Calculated properties

DFT-LDA predicts that orthorhombic TiSi(100) surface [Cmmm] (film 10.8 angstroms in thickness) (remark: doubtful) has a density of states within about 0.2 eV of the Fermi level of 0.647 states/eV per atom.

rVV10 predicts that a neutral W vacancy in NbWS3Te [P3m1] (under +0.8% of biaxial strain in the (0001) plane (on the ordered crystal's own axes), 24-atom cell) has a density of states within about 0.4 eV of the Fermi level of 0.576 states/eV per atom.

optB88-vdW gives a sheet of monoclinic SbBr3 [C2/m] (2-layer slab) an electron affinity of 4.4 eV.

PW91 gives P substituting for O (next to 2 Nb) in ZrNbO4 [P-4m2] (1 in 16) a density of states within about 0.4 eV of the Fermi level of 0.283 states/eV per atom.